| Crystal | Space group | Case | Method | Remark | avg. 1NN radial relaxation around the defect (+ outward, − inward) [Å] | max. displacement of host atoms [Å] |
|---|---|---|---|---|---|---|
| CoIrLaSi2 | I-4m2 | neutral silicon-on-cobalt antisite defect (Si_Co), simulation box of 25 atoms | DFT (r2SCAN) | - | 0.115 | 0.116 |
| ordered Sn0.0625Si0.4375Ge0.5 | Pmm2 | neutral silicon-site vacancy (V_Si) (site 3 of 5), simulation box of 32 atoms | DFT (r2SCAN) | - | -0.193 | 0.301 |
| C3PbSi2 | P3m1 | neutral carbon-site vacancy (V_C) (site 4 of 6), simulation box of 36 atoms | DFT (r2SCAN) | - | -0.032 | 0.353 |
| Mo3Nb2Ti | Cmm2 | neutral niobium-site vacancy (V_Nb) (next to 10 Nb and 4 Ti), simulation box of 24 atoms | DFT (r2SCAN) | - | -0.026 | 0.236 |
| Cd5HgSe5Te | Cm | neutral selenium-site vacancy (V_Se) (site 3 of 5), simulation box of 36 atoms | DFT (PBEsol) | - | -0.343 | 0.829 |
| GaN6Sc2Y3 | Cm | neutral gallium-on-scandium antisite defect (Ga_Sc) (site 1 of 2), simulation box of 36 atoms | hybrid DFT (HSE06) | - | -0.015 | 0.138 |
| Pt3Ag4 | R3 | neutral Pt-on-Ag antisite (site 1 of 2), 28-atom cell | DFT (r2SCAN) | - | -0.012 | 0.041 |
| InPdSr | P-6m2 | neutral strontium-site vacancy (V_Sr), simulation box of 36 atoms | DFT (r2SCAN) | - | -0.411 | 0.768 |
| InAl7N8 | Cm | neutral Al vacancy (site 2 of 5), 32-atom cell | DFT (r2SCAN) | - | 0.244 | 0.326 |
| Ir4MnSi3Y2 | P-4m2 | neutral iridium-site vacancy (V_Ir) (site 1 of 3), simulation box of 30 atoms | DFT (r2SCAN) | not the ground state | -0.082 | 0.098 |
| PtScZn | P31m | neutral scandium-on-zinc antisite defect (Sc_Zn), simulation box of 27 atoms | DFT (r2SCAN) | - | 0.012 | 0.195 |
| Cu2LaMgSi2 | C2/m | neutral lanthanum-site vacancy (V_La), simulation box of 24 atoms | DFT (r2SCAN) | - | -0.004 | 0.122 |
| Bi2CuPd9 | P4/mmm | neutral bismuth-site vacancy (V_Bi), simulation box of 24 atoms | DFT (r2SCAN) | - | -0.050 | 0.106 |
| ordered Ta0.75Nb0.25P | Imm2 | neutral niobium-site vacancy (V_Nb), simulation box of 32 atoms | DFT (r2SCAN) | - | 0.004 | 0.080 |
| BaSr7Ti8O24 | Pm-3m | neutral O vacancy (site 1 of 2), 40-atom cell | DFT (r2SCAN) | - | 0.077 | 0.195 |
| Sn3Sr5 | Fmmm | neutral strontium-site vacancy (V_Sr) (5-fold site), simulation box of 32 atoms | DFT (r2SCAN) | - | 0.076 | 0.387 |
| Hf4ZrC4N | R3m | neutral Hf-on-Zr antisite, 40-atom cell | DFT (r2SCAN) | - | -0.018 | 0.021 |
| HfIr2Mn | Pmmm | neutral hafnium-on-iridium antisite defect (Hf_Ir) (site 2 of 2), simulation box of 32 atoms | DFT (r2SCAN) | - | 0.069 | 0.185 |
| La8Pt2Ru3 | P-1 | neutral platinum-on-lanthanum antisite defect (Pt_La) (site 2 of 4), simulation box of 26 atoms | DFT (r2SCAN) | - | -0.241 | 0.533 |
| C2TaTi3 | P63/mmc | neutral tantalum-on-titanium antisite defect (Ta_Ti) (6-fold site), simulation box of 48 atoms | DFT (r2SCAN) | - | 0.015 | 0.024 |
| MoNb2TaW4 | Pmmm | neutral molybdenum-site vacancy (V_Mo), simulation box of 32 atoms | DFT (r2SCAN) | - | -0.046 | 0.070 |
| SrRh2SiAs | I4mm | neutral Si-on-Rh antisite, 25-atom cell | DFT (r2SCAN) | - | 0.023 | 0.101 |
| LaAu2Ge2 | I4/mmm | neutral Au vacancy, 25-atom cell | DFT (r2SCAN) | - | -0.096 | 0.124 |
| Pd5Au2Cu | Pbam | neutral Pd vacancy (site 3 of 3), 32-atom cell | DFT (r2SCAN) | - | -0.036 | 0.111 |
| AlFeO4 | I41md | neutral iron-on-aluminum antisite defect (Fe_Al), simulation box of 36 atoms | DFT (r2SCAN) | not the ground state | -0.022 | 0.043 |
| Al4CoCu2 | R-3m | neutral copper-site vacancy (V_Cu), simulation box of 28 atoms | DFT (r2SCAN) | - | -0.016 | 0.066 |
| ScSe2Y | P-3m1 | neutral scandium-on-selenium antisite defect (Sc_Se), simulation box of 36 atoms | DFT (r2SCAN) | - | 0.110 | 0.181 |
| Hf10PtSb5 | C2 | neutral Hf vacancy (6-fold site), 32-atom cell | DFT (r2SCAN) | - | -0.157 | 0.208 |
| Cu2In3Y3 | P31m | neutral indium-on-copper antisite defect (In_Cu), simulation box of 24 atoms | DFT (r2SCAN) | - | 0.104 | 0.144 |
| C5TaTi4 | I4/m | neutral carbon-site vacancy (V_C) (next to 2 Ta and 4 Ti), simulation box of 30 atoms | DFT (r2SCAN) | - | 0.095 | 0.111 |
| In2MoPt9 | P4/mmm | neutral platinum-site vacancy (V_Pt) (site 3 of 4), simulation box of 24 atoms | DFT (r2SCAN) | - | -0.012 | 0.048 |
| Cd4SSeTe2 | Pmm2 | neutral selenium-on-tellurium antisite defect (Se_Te), simulation box of 32 atoms | DFT (PBEsol) | - | -0.129 | 0.138 |